crystal; space group; case; theory; remark; result
RuAl; Pm-3m; Mo migration by the vacancy mechanism, starting from Mo on Ru's site and a vacancy of Ru, whose lowest pair has Mo moved to Al's site; r2SCAN; -; "Bader charge of Mo (at the transition state) 0.50 e; magnetic moment of Mo (at the transition state) 0 μB; relaxation volume (at the transition state) 9.7 Å³; shortest Mo-Ru distance (at the transition state) 2.35 Å; shortest Mo-Al distance (at the transition state) 2.77 Å"
monoclinic HfO2(010) between Mo(110) electrodes with 5.6 more O per nm²; -; "Mo atom (bonded to 1 O at 2.15 Å and 10 Mo at 2.56 to 3.19 Å; 2.2 Å from the defect's centre; in the electrode's outer plane) at an O vacancy (1.7 Å into the monoclinic HfO2(010) from the electrode's outer plane) in a stack"; r2SCAN; one small model of the interface; Bader charge of Mo (ground state) 0.12 e
interstitially incorporated Mo in amorphous Ge2As3Se5; -; defect charge +1, energetically preferred site of each cell, arithmetic mean over cells; r2SCAN; "a learned potential made the glass; the guest binds to a flaw of the glass in some cells"; "Bader charge of Mo 1.09 e; net spin moment 2 μB"
clean Al(111); -; "Mo atom (in F4Mo; bonded to 4 F, and to Al of the surface) of reacted MoF6 (split into F4Mo (on Al) and 2 × F (on Al)), surface coverage 0.91 nm⁻²"; r2SCAN on r2SCAN+rVV10 geometries; other products may be lower; "Bader charge of Mo (ground state) 0.52 e; Bader charge of Mo (with the core hole, counting its charge) 0.34 e; adsorbate's gain of Bader electrons with the core hole (which overstates the charge transfer) 1.10"
densified glassy SiO2 with a single Mo interstitial; -; defect charge +1, energetically preferred site of each cell, arithmetic mean over cells; r2SCAN; the glass is a bond-switching model; "Bader charge of Mo 1.20 e; net spin moment 4 μB"